Task: estimate the MACE-MPA-0 (machine-learned potential) result for Sc₂In₃B₃N₈ in Pm.
Answer: lowest optical phonon frequency at Γ (imaginary shown as negative) -524.3 cm⁻¹

Q: What does PET-MAD-S 1.6 (machine-learned potential) give for AuCu₃InBi in P6̄m2?
A: The lowest optical phonon frequency at Γ (imaginary shown as negative) is -44.70 cm⁻¹.

Q: What does PET-OMat-S (machine-learned potential) give for CaGa₂H₂ in P3̄m1?
A: The lowest optical phonon frequency at Γ (imaginary shown as negative) is 66.11 cm⁻¹.

Q: What does DFT (PBEsol) give for 2H-AlN ((0001) biaxial strain, ε = -0.75%)?
A: The lowest optical phonon frequency at Γ (imaginary shown as negative) is 231.8 cm⁻¹, the direction-averaged optical dielectric constant is 4.556, the static refractive index n(0) averaged over directions is 2.135 and the ne − no is 0.058.
Experimentally, unstrained AlN (P63mc) has an electronic permittivity of 4.6 and a refractive index of 2.2.

Task: estimate the DFT (PBEsol) result for Ba₂SnTiO₆ in Fm3̄m.
Answer: lowest optical phonon frequency at Γ (imaginary shown as negative) 120.3 cm⁻¹, direction-averaged optical dielectric constant 5.313, static refractive index n(0) averaged over directions 2.305 and ne − no 0.000

Task: estimate the PET-OMAD-S (machine-learned potential) result for PbSnHgS₃ in I4mm.
Answer: lowest optical phonon frequency at Γ (imaginary shown as negative) -41.22 cm⁻¹

Q: What does PET-OMAD-S (machine-learned potential) give for ZrGa2-type TiAl₂ (-3.6% biaxial strain parallel to (001), zero out-of-plane strain)?
A: The lowest optical phonon frequency at Γ (imaginary shown as negative) is 239.4 cm⁻¹.

Q: What does DFT (PBEsol) give for LuPd₃ in Pm3̄m?
A: The lowest optical phonon frequency at Γ (imaginary shown as negative) is 117.3 cm⁻¹.